* BaMgCu2 [R-3m, #166], Ga(Mg) center, 1 of 8 replaced: PET-OMAD-S (machine-learned potential) substitutional energy -0.68 eV
* Ti3AlC2 [P63/mmc, #194], Pt(Al) center, 1 of 8 replaced: optB88-vdW (remark: doubtful: it includes the strain energy of another functional's geometry) substitutional energy -0.38 eV
* TaNbRu5Co [P4/mmm, #123], Fe(Co) center, 1 of 4 replaced: PET-OMat-S (machine-learned potential) substitutional energy 0.17 eV
* Sc4CoAl3 [P4/mmm, #123], Ru(Co) center, 1 of 4 replaced: vdW-DF2 (remark: doubtful: it includes the strain energy of another functional's geometry) substitutional energy -0.71 eV
* Cs2Ba3Cu2Sb2S10 [P-1, #2], Te(S) center (site 1 of 5), 1 of 20 replaced: SevenNet-0 (machine-learned potential) substitutional energy 0.56 eV
* Ti2VMo2 [R-3m, #166], Hf(Ti) center, 1 of 14 replaced: DFT-HSE06 substitutional energy 0.49 eV
* Ca2N [R-3m], P substituting for N, 1 in 16: DFT-PBEsol substitutional energy 0.64 eV
* Y4TaN5 [I4, #79], As(N) center (6-fold site), 1 of 20 replaced: MACE-MPA-0 (machine-learned potential) substitutional energy 3.13 eV
* TaWMo2Se8 [Cm, #8], Nb(Mo) center (site 1 of 2), 1 of 4 replaced: rVV10 substitutional energy -0.57 eV
* VPt3Se5Te3 [P3m1, #156], S(Te) center (site 2 of 3), 1 of 9 replaced: r2SCAN+D3(BJ) substitutional energy -0.22 eV
* Cu2CdSnSTe3 [Cm, #8], Bi(Te) center (site 2 of 2), 1 of 12 replaced: DFT-HSE06 (remark: doubtful: a missing or small moment may come from starting with too little spin, or none) substitutional energy 1.62 eV
* IrAsTe [P213, #198], Sb(As) center, 1 of 8 replaced: rSCAN (remark: doubtful: it includes the strain energy of another functional's geometry) substitutional energy 0.35 eV
* famatinite Cu3SbS4 [I-42m], Cd substituting for Sb, 1 in 4: DFT-PBEsol substitutional energy -0.29 eV
* A15 V3Al, In(Al) center, 1 of 8 replaced: DFT-PBEsol substitutional energy 0.87 eV
* Heusler VNi2Ga, W(V) center, 1 of 8 replaced: DFT-r2SCAN substitutional energy 1.12 eV
* TiP-type MoC, In(Mo) center (site 1 of 2), 1 of 16 replaced: optB88-vdW (remark: doubtful: it includes the strain energy of another functional's geometry) substitutional energy 5.50 eV
* W3Si5C8 [Pm, #6], Ge(C) center (site 7 of 8), 1 of 16 replaced: DFT-HSE06 substitutional energy 1.55 eV
* NaPd3Ge2 [Imma, #74], Pt(Pd) center (site 2 of 2), 1 of 18 replaced: DFT-PBEsol substitutional energy 0.01 eV
* TaPd6Te [P4/mmm, #123], Pt(Pd) center (next to 8 Pd and 4 Ta), 1 of 24 replaced: DFT-PBEsol substitutional energy -0.26 eV
* Ra2YOsO6 [Fm-3m, #225], Se(O) center, 1 of 18 replaced: DFT-r2SCAN (remark: not the ground state) substitutional energy 4.76 eV
* ordered WGe0.5Si1.5 [P21/m, #11], Al(Ge) center, 1 of 4 replaced: PET-OMat-S (machine-learned potential) substitutional energy -0.62 eV
* Sc10Ge4N3 [I4/mmm], C substituting for N (site 1 of 2), 1 in 6: optB88-vdW (remark: doubtful: it includes the strain energy of another functional's geometry) substitutional energy 2.22 eV
* ordered GaAs0.75Sb0.25 [Pmm2, #25], Ge(As) center (site 1 of 2), 1 of 12 replaced: PBEsol+D3(BJ) (remark: doubtful: it includes the strain energy of another functional's geometry) substitutional energy 0.79 eV
* Ta2Co [I4/mcm, #140], Mg(Co) center, 1 of 8 replaced: DFT-r2SCAN substitutional energy 3.05 eV
* V3Ru5 [Pbam, #55], Hf(V) center (8-fold site), 1 of 12 replaced: r2SCAN+rVV10 (remark: doubtful: it includes the strain energy of another functional's geometry) substitutional energy 0.44 eV
* RbKCuAs [P21/m], Ba substituting for Rb, 1 in 8: DFT-PBEsol substitutional energy 0.00 eV
* Sr3Ni4Cu4 [I-42m, #121], Y(Sr) center, 1 of 9 replaced: DFT-HSE06 substitutional energy -0.62 eV
* Cr3GaC2 [P63/mmc, #194], Mo(Cr) center (6-fold site), 1 of 24 replaced: DFT-r2SCAN (remark: doubtful) substitutional energy -0.24 eV
* Cd3HgS3Se [Cm], Ga substituting for Hg, 1 in 4: MACE-MPA-0 (machine-learned potential) substitutional energy -0.77 eV
* Nb3WSeTe7 [Cm, #8], Sb(Nb) center (site 2 of 3), 1 of 9 replaced: SevenNet-0 (machine-learned potential) (remark: doubtful: it includes the strain energy of another functional's geometry) substitutional energy 2.13 eV
* Au2Sn2Sb [Cmc21], Si substituting for Sn (next to 3 Au and 1 Sb), 1 in 12: DFT-HSE06 (remark: doubtful: it includes the strain energy of another functional's geometry) substitutional energy 0.50 eV
* LaRh3 [C2/m, #12], Pt(Rh) center (site 3 of 3), 1 of 27 replaced: r2SCAN+D3(BJ)-ATM substitutional energy -0.83 eV